First-principles data

r2SCAN predicts that the complex formed by an interstitial O atom and a substitutional In atom in diamond cubic silicon [Fd-3m, No. 227] (charge 0, Cs symmetry, atom: the defect's O, with 2 Si as neighbours) has a Si–O–Si bond angle of 155 degrees.